compound; space group; system; theory; remark; ε(0)
MgBeGe2As3P; P1; -; DFT (PBEsol); doubtful; 14.6
Li2PtH6; Fm-3m; +3.6% biaxial strain in the (001) plane, other dimensions held; r2SCAN meta-GGA; -; 17.7
BaHOI; P63mc; -; DFT (PBEsol); -; 7.7
KRbH2F4; I422; at 2 GPa; r2SCAN meta-GGA; -; 5.9
LiBSiS4; I-4; -; DFT (PBEsol); -; 7.6
YBi3O4Se2; Amm2; -1% biaxial strain in the (001) plane; r2SCAN meta-GGA; -; 71.2
Li2MgGeTe4; I-4; -; DFT (PBEsol); -; 9.4
Be2C3; Pnnm; -; DFT-LDA; -; 12.7
BeZn2S3; Imm2; -; BLYP+U; -; 9.2
K2SeI4; I4/mmm; +1.12% shear strain between [001] and [110]; r2SCAN meta-GGA; -; 8.1
SrO3; Aea2; +1.5% shear strain between [100] and [010]; r2SCAN+D4; -; 8.8
SrBiAsO6; P312; -; r2SCAN meta-GGA; -; 11.0
tetragonal LaVO4; -; at 3 GPa; DFT (PBEsol); -; 11.8
HfTiRuPtSb2; Cc; -; DFT (PBEsol); doubtful; 26.5
LiYS2; I41/amd; +0.8% biaxial strain in the (001) plane; DFT (PBEsol); -; 20.8
SrPdH4; Immm; -; r2SCAN+D3(BJ); -; 11.0
CsAg2RhF6; R-3; -; DFT (PBEsol); -; 7.0
CaNbSbO6; Cm; -; r2SCAN meta-GGA; -; 12.6
NaGaSe2; I-42d; -; r2SCAN meta-GGA; -; 8.5
MgAg2TiS4; I-42m; -; DFT (PBEsol); -; 11.0
K3F2Br; Immm; +3% uniaxial strain along [100]; DFT (PBEsol); -; 6.2
HgMoO4; C2/c; +2.4% uniaxial strain along [100]; DFT (PBEsol); -; 14.0
HgP2; Pna21; -1.5% uniaxial strain along [001]; r2SCAN meta-GGA; -; 15.6
Ca2CdO3; Immm; -; DFT (PBEsol); -; 16.0
KAuH2; Immm; -; DFT (PBEsol); doubtful; 11.8
SrSbBiO6; P312; +3% uniaxial strain along [11-20], other dimensions held; DFT (PBEsol); -; 11.4
NiAs-type MgSe; P63/mmc; -; r2SCAN meta-GGA; -; 14.8
Rb2KTcO4; I-4; -; r2SCAN+D3(BJ)-ATM; -; 8.0
LiYOS; P4/nmm; -; DFT (PBEsol); -; 20.9
Ba2Mg2SeS3; Pmm2; -1% uniaxial strain along [001]; DFT (PBEsol); -; 14.2
SiN2; Pa-3; +2.4% biaxial strain in the (001) plane; r2SCAN meta-GGA; -; 11.6
RbHS; P21/m; -0.75% biaxial strain in the (010) plane; DFT (PBEsol); -; 6.9